Compound  Symmetry  Method  Formation enthalpy [eV per atom]
Ni₇P₄  P6̄m2  r²SCAN  -0.42
Ba3Rh2Bi4  C2/m  r2SCAN+rVV10  -0.74
LaFeNi₂  P6₃/mmc  r²SCAN  -0.17
BiPSe₄  C2/c  r2SCAN+rVV10  -0.12
Ca₂GdMoO₆  P2₁/c  r2SCAN+U  -3.03
LaPtZn  P-6m2  r²SCAN  -0.94
VIr₂Pd  Amm2  r²SCAN  -0.38
RbCuSbCl6  P1  r2SCAN+U+rVV10  -1.17
Ni₁₁In₅  P2/m  r²SCAN  -0.04
Na₃MnIn₃S₈  R3̄m  r²SCAN  -1.01
C₁₅H₁₀F₂N₂O₅  Pc  r2SCAN+rVV10  -0.32
Co₂RhIr₃  R3̄m  r²SCAN  0.05
Ca6CuAu3  P21/m  r²SCAN  -0.51
TcPO₅  C2/c  r²SCAN  -1.95
BaBON  P21/c  r²SCAN  -2.12
LiBaAcO₃  Cmcm  r²SCAN  -2.85